First-principles data

With DFT-r2SCAN, we obtain for Fe4Ti2O9 [P-3] a theoretical density of 5.03 g cm⁻³, an E_hull (compound itself excluded from the hull) of 33 meV per atom and an E_coh of 5.83 eV atom⁻¹.
Calculations on Zn17CoW18N36 [P-3m1] with DFT-r2SCAN yield a theoretical density of 11.70 g cm⁻³, an E_hull (compound itself excluded from the hull) of 52 meV per atom and an E_coh of 5.20 eV atom⁻¹.
With DFT-r2SCAN, we obtain for interstitial Mn in Pt2Ga2Al [P-3m1] a binding energy (BE) of one additional Mn atom of -0.34 eV, a ΔV on adding one Mn atom of 6.1 Å3 and a change in total magnetization of the cell upon insertion of one Mn atom of 4.39 μB.
Calculations on Rh2Pt [Pnma] with DFT-r2SCAN yield a theoretical density of 15.59 g cm⁻³, an E_hull (compound itself excluded from the hull) of 3 meV per atom, an E_coh of 5.54 eV atom⁻¹ and a D(EF) of 1.51 per eV per atom.